Si2GeP3, sheet / PET-OMAD-S (machine-learned potential) / heat of formation: -0.08 eV atom⁻¹